Simulation summary

When InPdLu in P-62m, #189 (monocrystalline with (10-11) top facet, current flow along [-12-10], zero surface specularity) is calculated with r2SCAN + a Boltzmann size-effect model (remark: not checked against measurements; its bulk resistivity comes from a calculation that missed its lab check; the phonons aren't converged), the resistivity of a 5 nm wide square wire at 295 K is 94.3 μΩ·cm, the resistivity of a 10 nm wide square wire at 295 K is 75.7 μΩ·cm and the resistivity of a 20 nm wide square wire at 295 K is 65.9 μΩ·cm.